According to the study of adsorption in HSE06+D4 (starting from r2SCAN+rVV10's structures), the (11-20) surface of ordered Mg0.5Hg0.5Te [R3m] has a ΔE_ads(CO) at the HSE06-D4 level of -0.51 eV.